crystal; space group; functional; remark; TO phonon frequency at Γ [1/cm]; expt.
spinel silver orthomolybdate; -; r²SCAN+D3; "D3 may have made this false; the highest polar mode's"; 789; -
marshite (copper monoiodide); -; DFT-HSE06; -; 122; zone-centre TO phonon 133 cm⁻¹ (zincblende, 40 K)
ilmenite-type nickel titanium trioxide; -; revPBE; the highest polar mode's; 627; -
molybdite (molybdic anhydride); -; r²SCANh; the highest polar mode's; 1083; -
cubic boron monophosphide; -; DFT-PBEsol; -; 812; zone-centre TO phonon 799 cm⁻¹ (zincblende, 298 K, Raman scattering)
wurtzite CdSe; P63mc; revPBE; the highest polar mode's; 149; zone-centre TO phonon 172 cm⁻¹ (wurtzite, single crystal, E1)
B1 rubidium fluoride; -; BEEF-vdW; -; 125; zone-centre TO phonon 156 cm⁻¹ (infrared reflectivity oscillator fit)
rock-salt rubidium bromide; -; DFT-r2SCAN; -; 88.1; zone-centre TO phonon 90 cm⁻¹ (far-infrared spectroscopy)
manganese tungsten oxide (MnWO4); P2/c; HSE06+D3; "D3 may have made this false; the highest polar mode's"; 887; -
galena (lead monosulfide); Fm-3m; DFT (LDA); -; 77.6; zone-centre TO phonon 67 cm⁻¹ (NaCl type, 77 K)
bunsenite (nickelous oxide); -; DFT-HSE06; -; 381; zone-centre TO phonon 401 cm⁻¹ (NaCl type)
Li3NiCoMnO6; C2; r²SCAN+D3; the highest polar mode's; 616; -